[DFT (r2SCAN)] monoclinic Pt₂SnO₆ (101) surface (space group Pm, No. 6): surface energy = 0.6 J/m2
[DFT (r2SCAN)] orthorhombic Pd₈Zn₉ (110) surface (space group Immm, No. 71): surface energy = 1.3 J/m2
[DFT (r2SCAN)] monoclinic HgGaAlSiAs₄ (100) surface (space group Pc, No. 7): surface energy = 0.6 J/m2
[DFT (r2SCAN)] tetragonal NiCu₃Be₄ (116) surface (space group I4/mmm, No. 139), treated as non-magnetic: surface energy = 2.1 J/m2
[DFT (r2SCAN)] tetragonal TaCuSi (112) surface (space group I4/mmm, No. 139): surface energy = 2.0 J/m2
[DFT (r2SCAN)] orthorhombic ordered MgSe₀.₅S₀.₅ (010) surface (space group Pna2₁, No. 33): surface energy = 0.6 J/m2
[DFT (r2SCAN)] orthorhombic MgZrSb (201) surface (space group Pnma, No. 62): surface energy = 0.8 J/m2
[r²SCAN+rVV10] rhombohedral TlNbI₆ (01-15) surface (space group R3, No. 146): surface energy = 0.2 J/m2
[r²SCAN+rVV10] Cs2NaSbCl6 double perovskite (space group Fm-3m), (311) surface: surface energy = 0.3 J/m2
[DFT (r2SCAN)] orthorhombic ordered W₀.₅Mo₀.₅ (201) surface (space group Cmmm, No. 65): surface energy = 3.7 J/m2
[DFT (r2SCAN)] orthorhombic YB₂C₄ (011) surface (space group Cmmm, No. 65): surface energy = 1.7 J/m2
[DFT (r2SCAN)] monoclinic Cs₂LiAsO₃ (100) surface (space group P2₁/m, No. 11): surface energy = 0.1 J/m2
[DFT (r2SCAN)] tetragonal Ga₂Te (113) surface (space group P4₂/ncm, No. 138): surface energy = 0.5 J/m2
[DFT (r2SCAN)] rhombohedral Y₂ThSi₁₂O₄ (10-11) surface (space group R-3m, No. 166) (remark: perhaps lowered by a distortion): surface energy = 1.4 J/m2
[r²SCAN+rVV10] CdIn6As4Se4 (space group F-43m), (100) surface (remark: may be polar): surface energy = 0.7 J/m2
[DFT (r2SCAN)] NbCoSn (space group F-43m), (100) surface, no spin: surface energy = 2.4 J/m2